Calculated properties

1. Sn$_{2}$NbTa$_{2}$ (P4/mbm, #127): r²SCAN calculated energy gap 0.00 eV
2. ordered Ta$_{5}$Mo$_{0.5}$W$_{0.5}$ (C2/m, #12): r²SCAN calculated energy gap 0.00 eV
3. LiNa$_{2}$OCl (P4/mmm, #123): HSE06 calculated energy gap 4.59 eV
4. SnSi7 (Pmm2): HSE06 calculated energy gap 0.84 eV
5. 2H-tin(IV) sulfide (P-3m1, #164), +4.5% shear strain between [11-20] and [1-100]: HSE06+D3(BJ) calculated energy gap 2.07 eV; vs measured: SnS2 (P-3m1): band gap 2.2 eV (n-type)
6. Ti3Zn2Si (P4/mmm), on the lattice of Ti3Zn2Ga: LDA calculated energy gap 0.00 eV
7. BiSAt (P2$_{1}$/m, #11): HSE03 calculated energy gap 1.90 eV
8. InCs$_{3}$P$_{2}$ (Ibam, #72): HLE17 calculated energy gap 1.43 eV
9. CoNiP (P4/nmm): LDA (VWN) calculated energy gap 0.00 eV
10. CdZn5S4Se2 (P3m1): LDA calculated energy gap 1.16 eV
11. BaGeP2 (I-42d): SCAN0 calculated energy gap 1.93 eV
12. WHfSe$_{2}$Te$_{2}$ (P-6m2, #187): HSE12s calculated energy gap 0.00 eV